| Compound | Space group | Functional | Bulk modulus B0 [GPa] |
|---|---|---|---|
| CdGePAs | I2₁2₁2₁ | PET-OMAD-S (machine-learned potential) | 65 |